Compound & Symmetry & Case & Functional & Remark & κ$_{lat}$(300 K) at a defect concentration of 1×10¹⁷ cm⁻³ [W/mK] & 300 K lattice thermal conductivity at a defect density of 1E18 cm-3 [W/mK] & Phonon thermal conductivity at 300 K and a defect density of 1 × 10¹⁹ cm⁻³ [W/mK] & Lattice contribution to the thermal conductivity at 300 K with 1 × 10²⁰ defects per cm³ [W/mK] \\
\hline
3C-SiC & F-43m, cubic & Mo substituting for C, defect charge +2, Mo in a relaxed off-site position, scattering by free carriers excluded & HSE06 (partly with r²SCAN force constants) + T-matrix and Boltzmann transport & the same calculation in r2SCAN missed its lab check on dopants that give free carriers; the defect's scattering is probably a little low; may not be converged in the phonon mesh; from a small supercell, whose images affect the defect strongly & 536 & 499 & 359 & 159 \\